Computed values

formula & space group & system & method & remark & result \\
\hline
Al2BP3 & Cm & neutral B vacancy (site 2 of 2), 72-atom cell & LDA & doubtful & total magnetic moment per cell 1.084 μ_B \\
trigonal Cd4Hg2Se3Te3 & #156 & Au substitutional on Hg (next to 1 Se and 3 Te), 1 in 6 & optB88-vdW & doubtful & total magnetic moment per cell 0.201 μ_B; highest spin moment of any atom 0.032 μ_B \\